DFT results

Compound  System  Theory  Remark  l = 0 component of the spin population in the atom's PAW augmentation sphere [electrons]  p component of the local spin magnetization in the PAW sphere [electrons]
amorphous InGaZnO4 with a low mass density of 4.75 g cm⁻³  O atom (neighbours Ga at 1.84 Å (which has 4 O), In at 2.17 Å (6 O), In at 2.19 Å (3 O); 2.91 Å from the defect) at an O vacancy holding one H (charge 0; as H on metal; the missing O was bonded to 2 In and 1 Zn; nearest metals In at 2.1 Å, Zn at 2.2 Å, In at 2.4 Å, Ga at 3.1 Å and Ga at 3.8 Å)  r2SCAN  a learned potential made the glass; it may ionize in a larger cell; this form is never the stable one in HSE06  0.013  0.040